First-principles data

## delafossite CuO₂Sc (space group R3̄m), under biaxial strain of +1.5% in the (112̄0) plane
vdW-DF3-opt1 results
lowest optical phonon frequency at Γ (imaginary shown as negative): 135.1 cm⁻¹

## AuIn₂Ti (space group P4/mmm)
PBEsol results
elastic tensor component C13: 87.37 GPa
elastic tensor component C33: 164.3 GPa
elastic tensor component C44: 53.83 GPa
unscreened plasma energy averaged over polarisation directions: 4.072 eV
bare in-plane plasma frequency ω_p,ab: 3.895 eV
Drude plasma frequency for light polarized along c: 4.404 eV

## NSYZn (space group R3̄m)
B3LYP results
computed band-gap energy: 2.2 eV

## SrCaSn2O6 (space group Imm2)
HSE06 results
computed lowest direct bandgap: 3.827 eV

## Ge₂InO₇Y (space group C2)
r2SCAN+D3(BJ) results
average ε_∞: 3.438
polarization-averaged long-wavelength refractive index: 1.854

## Cs3RbAg2P2 (space group Pm)
PBEsol results
lowest optical phonon frequency at Γ (imaginary shown as negative): 41.32 cm⁻¹

## CsLi₂Sb (space group Pmmn)
r2SCAN results
a-axis lattice constant: 4.816 angstrom
length of lattice vector b: 7.548 angstrom
unit-cell edge length c: 7.052 angstrom
mass density: 3.479 g/cm^3
avg. NN distance r_NN: 3.014 angstrom
average distance d_avg from Sb to the 6 nearest atoms: 2.812 angstrom

## AgCsF₆Hf (space group P312)
HSE12 results
computed lowest direct bandgap: 6.059 eV

## BaO₈Si₂Sr₂Zn (space group P3̄m1)
CAM-B3LYP results
computed lowest direct bandgap: 9.726 eV
Voigt–Reuss–Hill shear modulus: 52.69 GPa
polycrystalline Young's modulus (Hill): 136.7 GPa
elastic tensor component C11: 180.0 GPa
elastic tensor component C12: 87.58 GPa
elastic tensor component C13: 55.76 GPa

## GeTi (space group P2₁3)
HISS results
volume: 16 Å³/atom

## CaSn₅Te₆ (space group C2/m)
HSE06 results
computed lowest direct bandgap: 0.619 eV
hole eff. mass (directional harmonic avg.): 0.095 m0

## AlInO₆SnSr (space group R3), under biaxial strain of +2% in the (112̄0) plane
RS-DDH results
computed band-gap energy: 5.6 eV

## silver orthothiophosphate (space group Pmn2₁), under biaxial strain of +0.5% in the (001) plane
r2SCAN+D3(BJ)-ATM results
total energy per atom referenced to zero strain: 0.274 meV/atom
mean in-plane stress (negative in compression): 0.419 GPa

## PdRhYZn (space group F4̄3m)
SevenNet-0 (machine-learned potential) results
remark: without LO-TO splitting
highest Γ-point phonon frequency: 152 cm⁻¹

## Cd2Hg3Zn3Te8 (space group P3m1)
PBEsol results
remark: doubtful
lattice contribution to the c-axis thermal conductivity at room temperature: 1.138 W/mK

## Cd₂PbS₂Se (space group P1)
PBEsol results
hole eff. mass (directional harmonic avg.): 0.371 m0
Voigt–Reuss–Hill shear modulus: 22.15 GPa
polycrystalline Young's modulus (Hill): 54.18 GPa
ν (Hill average): 0.223
polycrystalline longitudinal elastic wave velocity v_l: 2.999 km s⁻¹

## AlGa₄InP₆ (space group P3m1)
PET-OMat-S (machine-learned potential) results
remark: without LO-TO splitting
highest Γ-point phonon frequency: 443 cm⁻¹

## BrTeY (space group Pmmn), under biaxial strain of +2% in the (001) plane
r2SCAN+rVV10 results
computed lowest direct bandgap: 1.950 eV

## HfRuSn (space group F4̄3m)
HSE06 results
bulk modulus B_0: 146 GPa

## AuPdSc₂ (space group P4/mmm)
PET-OMAD-S (machine-learned potential) results
Voigt–Reuss–Hill shear modulus: 37.52 GPa
polycrystalline Young's modulus (Hill): 101.2 GPa
elastic tensor component C11: 143.8 GPa
elastic tensor component C12: 93.82 GPa
elastic tensor component C13: 95.43 GPa
elastic tensor component C33: 142.0 GPa

## K₂NaNbO₈ (space group I4̄2m)
PBEsol results
remark: without LO-TO splitting
highest Γ-point phonon frequency: 900 cm⁻¹

## MoNiO₃ (space group R3̄), under biaxial strain of +1% in the (0001) plane
PBEsol results
volume: 10 Å³/atom

## CaINSr (space group P6̄m2)
PBEsol results
polarization-averaged long-wavelength refractive index: 2.413
n_e − n_o: 0.003

## BrCaCl₂SbSr₂ (space group P4/mmm)
r2SCAN results
volume: 35 Å³/atom